{"formula": "ordered CsAuI0.75Br2.25", "sg": "No. 38", "xc": "r2SCAN", "mean I NN distance [Å]": 2.737}
{"formula": "KIBr", "sg": "No. 12", "xc": "PBEsol", "mean I NN distance [Å]": 3.132}
{"formula": "RbNbI2Cl4", "sg": "No. 2", "xc": "PBEsol", "mean I NN distance [Å]": 2.757}